Calculated properties

HSE06 on r2SCAN+rVV10 geometries run on a free-standing (011) film of 8 cation layers cut from monoclinic (P21/c) HfO2, with 3 × (O replaced by NH) on each face per 37 Å² cell (remark: not checked against measurements; sensitive to the arrangement of H; the k-mesh can miss a band edge) finished: electron affinity (EA) based on the bulk conduction band edge, averaged over the top and bottom surfaces = 0.55 eV
one-shot HSE06 on r2SCAN+rVV10 orbitals and geometries run on freestanding (110)-oriented monoclinic Hf0.5Zr0.5O2 (P21/c) thin film with a thickness of 8 cation layers, alternating Hf and Zr planes, 1×2 supercell, clean surfaces (remark: not checked against measurements; the k-mesh can miss a band edge) finished: χ (from bulk CBM, face with higher E_vac) = 1.38 eV, electron affinity (EA) based on the bulk conduction band edge, on the side where the vacuum level is lower = 1.34 eV
r2SCAN+rVV10 run on t-ZrO2 (110) slab in vacuum (P42/nmc, 6 cation layers), hkl for a 3.6 × 3.6 × 5.2 Å cell, ε_biax = -1.5%, bare (remark: not checked against measurements; it may have no barrier to the lower form; only metastable; the k-mesh can miss a band edge) finished: electron affinity (EA) based on the bulk conduction band edge, averaged over the top and bottom surfaces = 3.67 eV
r2SCAN+rVV10 run on 6-cation-layer brookite TiO2(001) slab in vacuum, indexing cell 9.2 Å × 5.4 Å × 5.1 Å, O-to-NH substitution density of 2 per 50 Å² per side (remark: not checked against measurements; sensitive to the arrangement of H; the k-mesh can miss a band edge) finished: electron affinity (EA) based on the bulk conduction band edge, averaged over the top and bottom surfaces = 4.03 eV